First-principles data

According to r²SCAN, Si3Ge (P-4m2) doped with lead to 3.8×10²⁰ cm⁻³ (3.12% of the germanium sites) (chemically ordered alloy, periodic neutral impurities, r2SCAN lattice of the undoped host, spin-orbit coupling neglected) (remark: not checked against measurements) has a Γ→Z conduction valley energy at fraction 0.33 relative to the conduction band edge (undoped host) of 0.189 eV and a Δ(E_valley − E_CBM) on doping for the conduction valley at fraction 0.33 from Γ toward Z of 0.022 eV.
According to LAK on r2SCAN geometries, Si3Ge (P-4m2) doped with indium to 1.9×10²⁰ cm⁻³ (0.521% of the silicon sites) (ordered-alloy crystal, periodically repeated neutral dopant, C2v site next to 2 Si and 2 Ge, fixed undoped r2SCAN cell, no spin–orbit coupling) (remark: not checked against measurements; another form is close in energy, and other methods may prefer it) has a Γ→Z conduction valley energy at fraction 0.33 relative to the conduction band edge (undoped host) of 0.156 eV and a Δ(E_valley − E_CBM) on doping for the conduction valley at fraction 0.33 from Γ toward Z of 0.003 eV.
At the r²SCAN level, Tl-doped Si3Ge (P-4m2, 1.5×10²¹ cm⁻³, 12.5% of Ge sites substituted) (chemically ordered alloy, periodic neutral impurities, r2SCAN lattice of the undoped host, spin-orbit coupling neglected) (remark: not checked against measurements) shows a Γ→Z conduction valley energy at fraction 0.33 relative to the conduction band edge (undoped host) of 0.189 eV and a Δ(E_valley − E_CBM) on doping for the conduction valley at fraction 0.33 from Γ toward Z of 0.042 eV.
At the r²SCAN level, Si3Ge (P-4m2) with Mn on 6.25% of the Ge sites (7.5×10²⁰ cm⁻³) (ordered alloy, periodic array of neutral dopants, at the undoped r2SCAN lattice, no spin-orbit coupling) (remark: not checked against measurements) shows a Γ→Z conduction valley energy at fraction 0.33 relative to the conduction band edge (undoped host) of 0.189 eV and a Δ(E_valley − E_CBM) on doping for the conduction valley at fraction 0.33 from Γ toward Z of -0.040 eV.